Computed values

monoclinic CsKAgSb (space group No. 11), neutral antimony self-interstitial, simulation box of 32 atoms by PBEsol -> cell spin magnetic moment 0.999 μB, largest single-site spin moment (m_max) 0.188 μB
L12 Au3Cu, tantalum substitutional on copper, 1 in every 8 substituted by optPBE-vdW -> electronic density of states near the Fermi level (within about 0.4 eV) 0.420 states/eV per atom
monoclinic In4AsSb3 (space group No. 12), (010) surface, thickness t = 10.4 Å by r2SCAN -> average nearest-neighbour interatomic distance 2.845 Å, film thickness (nucleus to nucleus) 9.006 Å, closest atom–atom distance 2.696 Å
orthorhombic TaFeSi (space group No. 62), titanium substitutional on tantalum, 1 in every 8 substituted by HSE06 -> substitution energy -0.33 eV
monoclinic SrCa3Ru2Ga2 (space group No. 8) by r2SCAN -> cell volume per atom 29.8 A^3/atom
BaCaAs2 (space group P-6m2), (11-20) surface, 7.1 Å film by HISS+SOC (remark: doubtful: the cells may differ in a second way, such as a distortion that only some of them made, so their differences needn't come from the stated change) -> EA 2.82 eV
Hf2Zr2Ti3N7 (space group R3m), Pb substituting for Ti (site 3 of 3), 16.7% Pb by r2SCAN (remark: doubtful: the cells may differ in a second way, such as a distortion that only some of them made, so their differences needn't come from the stated change) -> ⟨d_NN⟩ (dopant site, 6-fold coordination) 2.963 Å
trigonal NbFe8Al3 (space group No. 156), neutral niobium antisite on the aluminum site (next to 3 Al, 12 Fe and 1 Nb), simulation box of 36 atoms by r2SCAN -> mean radial displacement of the defect's first coordination shell (positive outward) 0.010 Å, largest host-atom relaxation distance 0.056 Å